When Ca_Al in alpha-Al2O3 (R-3c, #167) (charge state +1, total spin 1, approximate point group C1) is calculated with HSE06, the total aluminum spin population is -0.03 electrons, the total calcium spin population is 0.03 electrons and the total oxygen spin population is 2.00 electrons. We ran r2SCAN on HSE06 geometries on Tc_Al in w-AlN (+1 charge state, S = 1/2, symmetry close to Cs) and found that its total aluminum spin population is 0.05 electrons, its total nitrogen spin population is 0.18 electrons and its total technetium spin population is 0.77 electrons.